DFT results

* WMo3Te8 (Pmm2), +1% uniaxial strain along [100]: HSE06@PBE calculated band gap Eg 1.1 eV
* layered perovskite potassium tetrafluoronickelate, +2.25% shear strain between [100] and [001]: DFT (PBEsol) (remark: doubtful) calculated band gap Eg 1.5 eV
* CsH2SbO4 (P2_1): DFT (PBE) calculated band gap Eg 2.7 eV
* KTiS2 (R-3m), -1.5% biaxial strain in the (11-20) plane: DFT (PBE) calculated band gap Eg 0.0 eV